Task: estimate the RPBE//r2SCAN+rVV10 result for the reaction BCl3(g) → BCl2* + Cl* (dissociative adsorption) at the two atoms of one dimer (bare Ge and bare Ge) on hydrogen-passivated (2×1) reconstruction of the germanium (001) surface, outside the reaction site (2.56 nm² surface cell) (remark: not checked against measurements).
Answer: adsorption energy of the reactant before it reacts (negative values mean binding) 0.18 eV and ΔE_rxn from the separated reactants to the product -0.68 eV

Q: What does LAK on r2SCAN geometries give for an O atom (bonded to 2 Ga and 1 Zn; 2.81 Å from the defect) at an O vacancy holding two H (charge 0; as two H on metals; the missing O was bonded to 2 Ga and 2 Zn; nearest metals Zn at 1.7 Å, Ga at 2.0 Å, Ga at 2.2 Å, Zn at 2.4 Å and Zn at 3.5 Å) in amorphous gallium zinc oxide with an atomic Ga:Zn ratio of 2:1 (remark: such values missed their lab check; a learned potential made the glass; the sign means little, as η is near 1)?
A: The ¹⁷O quadrupolar coupling constant C_Q is 4.64 MHz.

Q: What does HSE06 on r2SCAN geometries give for a Ga atom (bonded to 5 O at 1.88 to 1.98 Å) in amorphous gallium zinc oxide with an atomic Ga:Zn ratio of 5:1 (quenched, defect-free, sample ID 3) (remark: such values missed their lab check; a learned potential made the glass)?
A: The gallium-71 quadrupolar coupling C_Q is 25.2 MHz.

Task: estimate the r2SCAN+rVV10 on rescaled r2SCAN geometries result for Cl at an interstitial site in Ni2Al3 in P-3m1 (Cl2 partial pressure of 1 bar, provided no compound precipitates) (remark: not checked against measurements; the lowest interstitial has a host atom off its site, which may take a high barrier to reach; in the undisturbed crystal it would dissolve less, bind to vacancies much more strongly and perhaps move faster).
Answer: log10 of the chlorine solubility (atoms per host atom) at 100 °C -28.7, log10 of the chlorine solubility (atoms per host atom) at 400 °C -17.6 and log10 of the chlorine solubility (atoms per host atom) at 800 °C -12.4

Task: estimate the r2SCAN result for the rearranged defect that replaces one Al with Cl in Al6Re in Cmcm (remark: not checked against measurements).
Answer: formation energy relative to that of off-center Cl on Al's site, at the 8f Al site -0.46 eV

Q: What does r2SCAN ΔSCF give for a Ga atom (with a share of the trapped electrons; neighbours O at 1.86, 1.90, 1.99 and 2.11 Å; nearest metal In at 2.65 Å; 3.57 Å from the defect) at interstitial H (charge -1; as a hydroxyl; nearest metals Zn at 2.6 Å, Zn at 2.6 Å, Zn at 2.6 Å, Ga at 2.7 Å and Zn at 2.7 Å) in amorphous mixed oxide of indium, gallium and zinc in the atomic proportions 1:3:6 (remark: not checked against measurements; a learned potential made the glass; metals trap two of the electrons, and in HSE06 such forms are almost never as stable as charge +1; includes a lasting rearrangement of the glass; without the cell's charged background, about 0.2 eV higher per unit of positive charge)?
A: The Ga 2p core-level binding energy shift relative to the Ga average in the defect-free film is -0.50 eV.

Q: What does PBEsol give for interstitial Zn in 4H-SiC in P63mc (4H polytype, neutral) (remark: from a small supercell, whose images affect the defect strongly)?
A: The d(Zn–C) to the closest C atom is 1.85 Å, the bond-stretching force constant k between Zn and its nearest C neighbor is 15.8 eV/Å², the distance between Zn and its 2nd closest neighboring C atom is 2.07 Å, the k_stretch(Zn–C) for the 2nd closest C atom to Zn is 5.4 eV/Å², the Zn–C distance (3rd to 4th nearest C atoms) is 2.09 Å and the radial force constant per pair for the 3rd to 4th shortest Zn–C distances is 4.3 eV/Å².

Q: What does PBEsol on HSE06 geometries give for Al-site Y paired with O-site Cl in corundum (aluminium oxide) (charge 0, spin 1/2, about C1 symmetry, nucleus: O with 3 Al at 1.80 to 1.91 Å and 1 Y at 2.16 Å, 2.16 Å from the atom with the most spin) (remark: this charge is never the stable one)?
A: The ¹⁷O isotropic hyperfine coupling constant is -3.14 MHz, the anisotropic part b of the ¹⁷O hyperfine interaction (A∥ = a_iso + 2b) is -2.30 MHz and the site spin magnetisation (Voronoi-cell integration) is 0.029 electrons.

Task: estimate the PBEsol on r2SCAN geometries result for Ti-site Be in Ti5Si3 (pentatitanium trisilicide) in P63/mcm (most stable of the symmetry-inequivalent sites, chemical-potential limits from the pure elements or the onset of spontaneous vacancies, other compounds neglected) (remark: not checked against measurements).
Answer: defect formation energy of dissolved Be, Ti-rich chemical potentials, bulk Be reference 1.75 eV and defect formation energy of dissolved Be, Si-rich chemical potentials, bulk Be reference 0.41 eV

Task: estimate the rev-vdW-DF2 result for the band of the skeletal bend at CH bonded to two C and Ir (mixed with the antisymmetric Ir-C stretch of CH bonded to two C and Ir; skeletal bend at Ir bonded to four C and O; the 4th highest in wavenumber of 4 such; one mode per cell) at the reacting site after the step O-H* + Ir(MeCp)(chd) → O-Ir(chd)* + MeCpH (chd = 1,3-cyclohexadiene) on α-cristobalite SiO2(101) with 4.9 single silanols per nm² (1.6 nm² cell) (remark: not checked against measurements; the product may have lower forms).
Answer: infrared band strength per cell for out-of-plane polarisation 1.8 km/mol

Q: What does r2SCAN give for Se-doped GaSb (F-43m, 2.7×10²⁰ cm⁻³, 1.56% of Sb sites substituted) (periodically repeated neutral impurity, at the pure host's r2SCAN+rVV10 lattice constants, SOC not included) (remark: not checked against measurements; the sampled k-points may miss some valleys)?
A: The E_F − E_CBM of the pure host at equal electron concentration with a homogeneous compensating background charge is 0.422 eV.

Q: What does harmonic transition-state theory on RPBE//rev-vdW-DF2 give for SiCl2* → SiCl* + Cl* on F-precovered, Si-terminated Mo3Si(110) (14.8 F/nm²) (surface cell area 1.35 nm²) (remark: the surface itself rearranges; the layer rearranges into a lower form than its reference; the layer has a lower arrangement that the search missed; the barrier may be too high, as the path starts above the reactants' lowest state; counts from the reactant's rearranged layer; the top may be too high, as its layer is in a higher form than the reactant's; may include a further rebuilding of the surface; only an estimate, as no saddle converged)?
A: The log10 of the forward rate constant in s⁻¹ at 200 °C is -6.6, the log10 of the forward rate constant in s⁻¹ at 300 °C is -3.4 and the log10 of the forward rate constant in s⁻¹ at 400 °C is -1.2.